First-principles data

crystal  space group  case  theory  remark  result
2H-aluminium nitride  -  Ti_{Al}-O_{N} pair, charge +1, spin 1/2, about Cs symmetry, nucleus: Al with 4 N at 1.87 to 1.91 Å, 2.98 Å from the atom with the most spin, mean of 2 alike  PBEsol on HSE06 geometries  -  ²⁷Al CQ 4.21 MHz; integrated spin magnetization in the atom's Voronoi volume 0.004 electrons
α-germanium monoselenide  -  Cd_{Ge} defect, with the pure elements as reservoirs  r2SCAN+rVV10 with HSE06 band edges  not checked against measurements  defect formation energy with EF halfway between the VBM and CBM -0.31 eV; most stable charge state with the Fermi level at midgap 0.00 e
amorphous In2O3  -  O atom (bonded to 3 In; to 4 In without the defect; 1.66 Å from the defect) at an O vacancy (charge +2; the missing O was bonded to 3 In; nearest metals In at 2.3 Å, In at 2.4 Å, In at 3.3 Å, In at 3.4 Å and In at 4.0 Å)  r2SCAN  such values missed their lab check; a learned potential made the glass; includes a lasting rearrangement of the glass  C_Q (e²qQ/h) of ¹⁷O 5.06 MHz; asymmetry ηQ of the quadrupole coupling tensor 0.22
Si3H8 on TaSi2(10-12) with Si termination and an Cl precoverage of 7.9 per nm²  -  1.53 nm² cell  r2SCAN+rVV10//rev-vdW-DF2  the same calculation in rev-vdW-DF2 missed its lab check on clean surfaces; the surface itself rearranges; the layer rearranges into a lower form than its reference; an adsorbed state may be short-lived; it may split as it lands; may include a further rebuilding of the surface  adsorption energy, with more negative values meaning stronger binding -0.40 eV
gaseous RuCp(OH)  -  -  ωB97X-D3(BJ)  -  dipole moment 1.73 D
vapor-phase ligand metathesis of Ti(CH3)Br3 with Al(CH3)3 giving Ti(CH3)2Br2 and Al(CH3)2Br  -  -  PW6B95-D3(BJ)//ωB97X-D3(BJ)  not checked against measurements  molar reaction enthalpy ΔrH at T = 298 K 6.5 kJ mol⁻¹
4-atom Ti cluster on the bare m-HfO2(-111) surface  -  lowest form found, unreacted with the surface  rev-vdW-DF2  the same calculation in r2SCAN+rVV10 missed its lab check; rests on an intact structure that is metastable against reacting with the surface  island binding energy per atom with respect to well-separated adatoms (> 0 if bound) 1.20 eV; energy required to detach a single atom from the cluster onto the bare surface as an isolated adatom 1.50 eV; binding energy relative to separate adsorbed clusters of 2 and 2 atoms (positive if bound) 2.47 eV
monoclinic zirconium oxide  P21/c, no. 14  vanadium at the zirconium position, charge -1, spin 1, about C1 symmetry, nucleus: O with 1 V at 2.13 Å and 3 Zr at 2.13 to 2.24 Å, 2.13 Å from the atom with the most spin  HSE06  -  p-orbital spin population in the atom's PAW sphere -0.003 electrons
MFM capacitor at 0 V (ferroelectric: Pca21 Hf0.5Zr0.5O2 (111), both electrodes: Rh (111))  -  6 cation planes thick, ordered alloy, fcc Rh strained to fit the film, abrupt single-domain model, polarization counted from cubic fluorite, with 1/2 O removed and 1/2 F added for each outermost cation at its top interface, polarized away from the top interface  r2SCAN+rVV10  not checked against measurements  change in the top electron barrier on going from the stoichiometric to the off-stoichiometric interface -0.31 eV
bare Mo(110)  -  band of the up-and-down vibration of H bonded to three Mo (mixed with the in-plane vibration of H bonded to three Mo; one mode per cell) at the reacting site before the step OMe* + H* → MeOH (earlier: MeOH dissociates at a bond to H), 1.1 nm² cell  PBEsol  such values missed their lab check in r2SCAN+rVV10  band position (harmonic approximation) 1138 cm-1
aqueous cleavage of the Si-N bond of Si(OSi(OH)3)(OH)2-NHSiH3 (a cluster model of nitride with silica on it) by two HF  -  3 further explicit waters, etchant at 1 mol/L, its parts already together, associative path  LC-ωPBE-D3(BJ)/SMD//B3LYP-D4  this method missed its lab check; the change with temperature is unreliable; ωB97M-V's Si-N barriers are far below those from measured etch rates  log10 of the Eyring rate constant per bond (s⁻¹) at 80 °C and 1 M preassociated etchant 5.9
tetragonal moly disilicide  I4/mmm, no. 139  Bi_{Si} defect, rich limits set by the pure elements or spontaneous vacancies, ignoring other compounds  PBEsol on r2SCAN geometries  not checked against measurements; may not be converged with the cell's size  Bi impurity formation energy in the Mo-rich limit, referenced to bulk Bi 3.02 eV; Bi impurity formation energy in the Si-rich limit, referenced to bulk Bi 3.92 eV
gas-phase reaction Al(OH)Cl2 + H2O → Al(OH)2Cl + HCl  -  -  ωB97M-V//ωB97X-D3(BJ)  -  molar reaction enthalpy ΔrH at T = 298 K 17.0 kJ mol⁻¹; ΔG_rxn (100 °C, 1 bar) 19.4 kJ mol⁻¹; ΔG_rxn (200 °C, 1 bar) 19.9 kJ mol⁻¹; ΔG_rxn (300 °C, 1 bar) 20.2 kJ mol⁻¹; ΔG_rxn (400 °C, 1 bar) 20.4 kJ mol⁻¹
a-GaZnO (Ga:Zn = 5:1)  -  O atom (bonded to 3 Ga and 1 Zn; 2.39 Å from the defect) at an O vacancy (charge 0; the missing O was bonded to 3 Ga; nearest metals Ga at 1.5 Å, Ga at 1.6 Å, Ga at 2.8 Å, Ga at 3.1 Å and Ga at 3.7 Å)  r2SCAN  not checked against measurements; a learned potential made the glass; with the core hole its sign may differ  initial-state O 1s core-level shift (CLS) from the mean O binding energy in the defect-free film 0.17 eV; O 1s binding energy shift in the initial-state approximation, relative to the same atom without the defect 0.24 eV
diamond-cubic germanium  -  vanadium interstitial, at the measured lattice, charge +2, spin 3/2, about Td symmetry, nucleus: Ge with 4 Ge at 2.45 to 2.52 Å and 1 V at 2.86 Å, 2.86 Å from the atom with the most spin, mean of 6 alike  r2SCAN on HSE06 geometries  the isotropic part lacks core polarization  isotropic component of the germanium-73 hyperfine tensor -0.81 MHz; ⁷³Ge axial hyperfine parameter b (defined by A∥ = a + 2b) -1.23 MHz
SiO2/Si(001) interface  -  O atom (bonded to 2 Si at 1.60 to 1.66 Å with an angle of 136°; 3.3 Å from the defect's centre; 0.6 Å into the Si from the interface) at a Si dangling bond (backed by three Si, a model of the Pb1 centre) with P in place of the Si (charge 0; 0.6 Å into the Si from the interface) in a stack  r2SCAN ΔSCF on HSE06 geometries  atoms' shifts narrowly missed their lab check; one small model of the interface  change in the same atom's O 1s binding energy on introducing the defect 0.07 eV
bare TiN(100)  -  B atom (in B2H5; bonded to 4 H and B) of the adsorbed product of the step B2H6 → H* + B2H5* (B2H6 dissociates at its B-H bond), coverage 0.86 per nm²  PBEsol ΔSCF on r2SCAN+rVV10 geometries  its lab check passed, but had no case like this; the product may have lower forms  B 1s BE (vs. EF, one-point calibration to experiment) 189.78 eV
a-InGaZnO (In:Ga:Zn = 3:1:1)  -  O atom (bonded to 2 In and 2 Zn; 3.06 Å from the defect) at interstitial H (charge -1; as H on metal; nearest metals In at 1.9 Å, In at 1.9 Å, Ga at 3.2 Å, Ga at 3.3 Å and Ga at 3.3 Å)  LAK on r2SCAN geometries  such values missed their lab check; a learned potential made the glass; usually not the lowest form at this charge; the sign means little, as η is near 1  C_Q (e²qQ/h) of ¹⁷O 2.80 MHz
CoSi2(111) (bare, Si-Co-Si termination)  -  Hf atom (bonded to 4 I, and to Co and 3 Si of the surface) of intact adsorbed HfI4, coverage 0.91 per nm²  RPBE ΔSCF on r2SCAN+rVV10 geometries  its lab check passed, but had no case like this; its calibration, in a metal, may not carry over; at best metastable, as a reacted form is lower; less sure for a transition metal in a compound  Hf 4f7/2 BE (vs. EF, one-point calibration to experiment) 15.71 eV
zircon (ZrSiO4)  -  H_{i}-Al_{Si} pair, charge 0, C1 symmetry, local vibrational mode: the 3rd highest of 4, a bend or wag of H across its bond to O, in a phonon gap  RPBE at r2SCAN's lattice  its lab check passed, but had no case like this  harmonic wavenumber ν̃ 784 cm-1
aluminum trifluoride  -  F PKA, α-AlF3 structure, bonded to 2 Al, 176-atom cell at 0 K, kicked along [0.7 0.3 -1 0.95], 28° from pointing at a bonded neighbour, on a line that passes 0.8 Å from the F atom 5.0 Å ahead, one trajectory after a recoil of 42.8 eV  RPBE on r2SCAN geometries  not checked against measurements  excess potential energy ΔE_pot over the pristine lattice at the trajectory's highest-energy snapshot 27.00 eV
heavily cadmium-doped AlSb (F-43m, 1.1×10²¹ dopant atoms/cm³ on 6.25% of the aluminum sites)  -  periodic array of neutral dopants, at the undoped r2SCAN+rVV10 lattice, no spin-orbit coupling  LAK on r2SCAN geometries  not checked against measurements  free-hole-to-acceptor ratio p/NA 1
CaF2 (111)  -  reaction Ca(OCH3)* + F* → Ca vacancy + CaF(OCH3)(g) at a top Ca atom (originally bonded to 7 F), 1.52 nm² cell  rev-vdW-DF2//r2SCAN+rVV10  not checked against measurements  E_des(etch product) 5.81 eV
amorphous In-Zn oxide (In:Zn = 1:3)  -  Zn atom (with a share of the trapped electrons; neighbours O at 1.93 and 2.05 Å; nearest metal Zn at 2.37 Å; 1.65 Å from the defect) at an O vacancy with one H 3.2 Å away (charge -1; as H on metal; the missing O was bonded to 4 Zn; the metals nearest to the vacant site are Zn at 1.5 Å, Zn at 1.6 Å, Zn at 2.0 Å, Zn at 2.7 Å and Zn at 3.2 Å)  r2SCAN  not checked against measurements; a learned potential made the glass; it may ionize in a larger cell; metals trap two of the electrons, and in HSE06 such forms are almost never as stable as charge +1; without the cell's charged background, about 0.2 eV higher per unit of positive charge; with the core hole its sign may differ  initial-state Zn 1s core-level shift (CLS) from the mean Zn binding energy in the defect-free film 0.97 eV; Zn 1s binding energy shift in the initial-state approximation, relative to the same atom without the defect 1.09 eV